At the DFT (r2SCAN) level, Ba3Pt2Au4 intermetallic in C2/m, #12 shows an imaginary part of the dielectric constant due to interband transitions at 0.5 eV of 8.1, an imaginary part of the dielectric constant due to interband transitions at 0.75 eV of 3.8, an imaginary part of the dielectric constant due to interband transitions at 1 eV of 4.9, an imaginary part of the dielectric constant due to interband transitions at 1.25 eV of 7.6, an imaginary part of the dielectric constant due to interband transitions at 1.5 eV of 12 and an imaginary part of the dielectric constant due to interband transitions at 2 eV of 9.2.

At the r²SCAN+rVV10 shifted to the HSE06 gap level, K5CuP2 in R-3m shows a zero-frequency electronic refractive index of 2.35, an optical permittivity ε_opt of 5.52, a real refractive index (589 nm) of 2.74, a static electronic birefringence of 0.358, a birefringence Δn at 589 nm of 0.665 and an absorption threshold for vertical transitions at α = 1 μm⁻¹ of 2.42 eV.

According to hybrid DFT (HSE06), C7H7N3O in P21/c has a theoretical VBM–CBM gap of 4.13 eV.

According to DFT (r2SCAN), Ca3Mg7Ir4 intermetallic in C2/m, #12 has an average QTAIM atomic volume of Ca of 14.4 Å^3, an average QTAIM atomic volume of Mg of 8.1 Å^3 and an average QTAIM atomic volume of Ir of 47.4 Å^3.

According to DFT (r2SCAN), calcium silicide (Ca3Si4) in P63/m, #176 has a mean Bader charge on calcium atoms of 1.36 e and a mean Bader charge on silicon atoms of -1.02 e.

At the r²SCAN+rVV10 level, niobium platinum sulfide (Nb2PtS6) in C2/m, #12 shows a compression modulus of 49 GPa.

At the r²SCAN+rVV10 level, C7H3BaNO4 in C2/c shows an average electron effective mass of 6.00 mₑ.

At the DFT (r2SCAN) level, ruthenium iron silicide (Ru2FeSi) in Fm-3m, #225 shows an average QTAIM atomic volume of Ru of 15.3 Å^3, an average QTAIM atomic volume of Fe of 9.3 Å^3 and an average QTAIM atomic volume of Si of 10.7 Å^3.

According to r²SCAN+rVV10, C48H20Cl4 in P-1, #2 has a formation energy relative to the convex hull of 167 meV per atom, a crystal binding energy relative to isolated atoms of 5.84 eV per atom and a D_calc of 1.66 g/cm3.

At the DFT (r2SCAN) level, Sc3IrGa2Al3 in P-62m shows a DOS at the Fermi level (SOC included) of 0.32 per eV per atom.

At the DFT (r2SCAN) level, Mg2Pd9Sn intermetallic in I4mm, #107 shows an average QTAIM atomic volume of Mg of 5.4 Å^3, an average QTAIM atomic volume of Pd of 17.8 Å^3 and an average QTAIM atomic volume of Sn of 15.2 Å^3.

At the hybrid DFT (HSE06) level, Sr2InRh3O8 in R3m shows a theoretical Eg^dir of 2.99 eV and a theoretical energy gap including spin-orbit interaction of 2.99 eV.

At the r²SCAN+rVV10 level, sodium protactinium uranium selenide (Na2Pa2USe6) in C2/m, #12 shows a Pa-projected spin moment magnitude from a calculation with spin-orbit coupling of 1.00 μB and a U-projected spin moment magnitude from a calculation with spin-orbit coupling of 2.44 μB.

At the r²SCAN+rVV10 level, palladium indium antimonide (Pd4InSb12) in Im-3, #204 shows an average QTAIM atomic volume of Pd of 19.7 Å^3, an average QTAIM atomic volume of In of 27.1 Å^3 and an average QTAIM atomic volume of Sb of 26.9 Å^3.

According to r²SCAN+rVV10, strontium protactinium bromide (SrPaBr6) in C2/c, #15 has a valence-band effective DOS at 300 K of 2.7e+21 per cm³, an energy separation to the next valence band of the same spin of 0.00 eV and an energy separation between the spin-up and spin-down valence-band maxima of 2.32 eV.

At the r²SCAN+U level, europium nickel manganese oxide (Eu2NiMnO6) in P21/c, #14 shows a Ni-site Vzz of -0.96 ×10²¹ V/m², a (Vxx − Vyy)/Vzz at the Ni site of 0.76, a Ni quadrupolar coupling magnitude of 3.78 MHz, a highest NQR transition frequency for Ni of 2.06 MHz, a Mn-site Vzz of -0.59 ×10²¹ V/m² and a (Vxx − Vyy)/Vzz at the Mn site of 0.75.